{"formula": "perovskite-type BaTiO3 in which calcium replaces 6 of the barium atoms and hafnium replaces 6 of the titanium atoms in 8 formula units", "case": "one quasi-random cell, stress-free, space group Cc", "xc": "r2SCAN+rVV10", "remark": "not checked against measurements", "mean bond length of Ti [Å]": 1.936, "shortest bond of Ti [Å]": 1.815, "effective coordination number of Ti": 5, "largest displacement of Ti from its ideal site [Å]": 0.23, "largest displacement of O from its ideal site [Å]": 0.64}